{"compound": "HCl on a TiN(111) slab whose next N layer is fully exchanged for O", "system": "intact molecule, surface coverage 1.08 nm^-2", "method": "RPA@PBEsol//r2SCAN+rVV10", "remark": "not checked against measurements; an idealized termination", "energy of adsorption, negative when adsorption is favorable [eV]": -0.13}
{"compound": "aqueous cleavage of the Si-O bond of Si(OH)-O at a bridgehead of the cage Si(OSiH2O)3SiH (a cluster model of SiO2) by water", "system": "associative reaction in pure water with 3 more waters included explicitly", "method": "PBE0-D3(BJ)/SMD//B3LYP-D4", "remark": "this method missed its lab check", "effective activation Gibbs energy at 25 °C (maximum rise above the lowest preceding minimum, reactants included) [kJ mol⁻¹]": 89.3, "log10(k_Eyring/s⁻¹) per bond at 25 °C in pure water": -2.8}
{"compound": "the gas-phase ligand exchange WF6 + BH3 → WHF5 + BH2F", "method": "transition-state theory with Eckart tunneling on ωB97M-V//ωB97X-D3(BJ) (ωB97X-V for some structures)", "remark": "not checked against measurements", "log10 of the fraction of collisions leading to reaction at 100 °C (high-pressure limit)": -7.9, "log10 of the fraction of collisions leading to reaction at 200 °C (high-pressure limit)": -7.0, "log10 of the fraction of collisions leading to reaction at 300 °C (high-pressure limit)": -6.3, "log10 of the fraction of collisions leading to reaction at 400 °C (high-pressure limit)": -5.9}
{"compound": "reaction ClF4(g) + e⁻ → ClF3⁺(g) + F(g) + 2e⁻", "method": "B2GP-PLYP-D3(BJ)//ωB97X-D3(BJ)", "remark": "not checked against measurements", "minimum energy thermochemically required for the reaction at 0 K [eV]": 12.98}
{"compound": "an isolated pair of neutral Be and N atoms", "system": "lowest electronic state found, spin-unrestricted", "method": "scalar-relativistic r2SCAN", "net number of unpaired spins at a separation of 0.6 Å": 1, "net number of unpaired spins at a separation of 0.7 Å": 1, "net number of unpaired spins at a separation of 0.8 Å": 1, "net number of unpaired spins at a separation of 0.9 Å": 1, "net number of unpaired spins at a separation of 1 Å": 1, "net number of unpaired spins at a separation of 1.1 Å": 1}
{"compound": "orthorhombic PtSi(110)", "space_group": "Pnma, #62", "system": "outer planes as cut: Si/Pt/Pt/Si at depths of 0.0/0.5/0.6/1.1 Å, axes: 5.7 × 3.6 × 6.0 Å", "method": "RPBE//rev-vdW-DF2", "remark": "not checked against measurements", "work function φ [eV]": 4.78, "experiment": "PtSi (Pnma): work function 5.4 eV (300 K)"}
{"compound": "amorphous oxide of In and Zn in the atomic ratio 1:3", "system": "Zn atom (bonded to 4 O; 3.35 Å from the defect) at an O vacancy holding one H (charge +1; as H on metal; the missing O was bonded to 2 In and 1 Zn; nearest metals Zn at 1.8 Å, In at 2.1 Å, Zn at 2.7 Å, In at 2.7 Å and Zn at 2.9 Å)", "method": "r2SCAN meta-GGA", "remark": "not checked against measurements; a learned potential made the glass; includes a lasting rearrangement of the glass; without the cell's charged background, about 0.2 eV higher per unit of positive charge; with the core hole its sign may differ", "initial-state ΔBE(Zn 1s) vs. the Zn mean in the defect-free film [eV]": 0.37, "Zn 1s BE shift (initial state only, same atom, defective minus pristine) [eV]": -0.09}
{"compound": "Si", "system": "(Zn_Si–V_Si) defect complex, spin magnetic moments of 1 and 2 μB in charge states -1 and -2, respectively, metastable in charge state -2", "method": "HISS", "remark": "it has rearranged away from the named sites; the spin is unsure; such values missed their lab check", "vertical luminescence energy for conduction-band electron capture, initial defect charge -1 [eV]": 0.10, "vertical photoionization energy for electron emission from charge state -2 [eV]": 0.42, "vertical PL energy, valence band hole captured by the defect at q = -2 [eV]": 0.99, "vertical absorption energy for exciting a valence band electron to the defect at charge -1 [eV]": 1.32}
{"compound": "(001)-oriented monoclinic HfO2 on amorphous SiO2", "system": "Si atom (bonded to 3 O at 1.70 to 1.75 Å and 1 Hf at 2.90 Å; 1.4 Å from the defect's centre; 0.6 Å into the amorphous SiO2 from the interface) at an O vacancy (charge -1; spin moment 1 μB; 0.2 Å into the monoclinic HfO2 from the interface) in a stack", "method": "PBEsol ΔSCF on HSE06 geometries", "remark": "atoms' shifts narrowly missed their lab check; one small model of the interface; the mean of any spin-split line; the frozen core made Si's shifts 12% too large in test molecules", "ΔBE(Si 2p) vs. the interior mean of defect-free amorphous SiO2 [eV]": -2.38}
{"compound": "an N vacancy near the interface of Si3N4 on the polar faces of GaN", "system": "5.1 Å into the amorphous Si3N4 from interface 1, the Ga face, (0001), of GaN against Si3N4, at a site bonded to 3 Si", "method": "TASK", "remark": "one site in one model; includes a wider rearrangement of the stack; the same calculation in HSE06 missed its lab check", "effective electron correlation energy, U_eff, of the defect in charge state 0 [eV]": 0.51}
{"compound": "a-InGaZnO (In:Ga:Zn = 1:3:2)", "system": "O atom (neighbours Ga at 1.85 Å (which has 4 O), Ga at 1.85 Å (3 O), Zn at 1.98 Å (4 O); 2.8 Å from the defect) at an O vacancy holding one H (charge 0; as H on metal; the missing O was bonded to 2 Ga and 1 Zn; nearest metals Ga at 1.7 Å, Zn at 2.0 Å, Ga at 2.8 Å, Ga at 3.3 Å and Ga at 3.3 Å)", "method": "HSE06 on r2SCAN geometries", "remark": "not checked against measurements; a learned potential made the glass; it may ionize in a larger cell; this form is never the stable one in HSE06", "Fermi contact coupling A_iso of ¹⁷O [MHz]": -83.0, "principal value of A(¹⁷O) with the smallest magnitude [MHz]": -70.0, "intermediate-magnitude principal value of the ¹⁷O hyperfine tensor [MHz]": -71.0, "¹⁷O HFC tensor principal value of greatest magnitude [MHz]": -108}
{"compound": "HCN(ads) → CH(ads) + N(ads) on Al-terminated θ-phase CuAl2(001)", "method": "r2SCAN+rVV10//rev-vdW-DF2", "remark": "the same calculation in rev-vdW-DF2 missed its lab check", "apparent activation energy relative to the gas-phase reactant [eV]": -0.76}
{"compound": "ligand-exchange intermediate for ZnCl2(g) + AlI3(g) → ZnClI(g) + AlClI2(g)", "system": "total spin 0, having both the existing and the new bonds", "method": "ωB97X-D3(BJ)", "Al-Cl internuclear distance for the bond formed in going from reactants to products [Å]": 2.18, "Mayer bond index of the Al-Cl bond that the reaction creates": 0.89}
{"compound": "amorphous Al2O3 with 7.2 OH groups/nm²", "system": "surface O atom (bonded to 3 Al; accepting an H bond from O; 2.9 Å below the adsorbate-free surface's top heavy atom) beside reacted SiHCl3 (split into Cl2H2OSi (with OH from the slab, with no bond to the surface) and Cl (on Al)), surface concentration Γ = 0.90 nm⁻²", "method": "r2SCAN ΔSCF on r2SCAN+rVV10 geometries", "remark": "its lab check passed, but had no case like this; one small patch, and a learned potential made the glass; the surface is metastable, as it has a lower form; other products may be lower", "binding energy Eb of the oxygen 1s level with respect to the vacuum level of the surface without adsorbates (calibrated to one measured line) [eV]": 535.77, "ΔEB(O 1s) relative to the substrate line [eV]": -0.26, "O 1s XPS shift due to initial-state effects, measured from the substrate's own peak [eV]": -0.32, "core-hole screening contribution to the O 1s BE shift relative to the substrate signal [eV]": 0.06}
{"compound": "gas-phase reaction Zn(OMe)2 + HF → ZnF(OMe) + MeOH", "method": "transition-state theory on CCSD(T)//PBE0-D3(BJ)", "remark": "not checked against measurements; the saddle lies below the separated products; the reactants first form a complex; the barrier from the reactants' complex may be much higher", "log10 of the pseudo-first-order rate coefficient (s⁻¹) at 400 °C under 100 Pa of the co-reactant": 6.6}
{"compound": "β-Si3N4", "system": "Ti_Si center, charge -2, spin 1, about Cs symmetry, nucleus: Si with 4 N at 1.64 to 1.77 Å, 2.97 Å from the atom with the most spin, mean of 2 alike", "method": "HSE06 hybrid DFT", "remark": "the isotropic part lacks core polarization", "²⁹Si A-tensor principal component of least magnitude [MHz]": -6.08, "intermediate-magnitude principal value of the ²⁹Si hyperfine tensor [MHz]": -6.89, "silicon-29 hyperfine interaction along the principal axis of strongest coupling [MHz]": -9.01}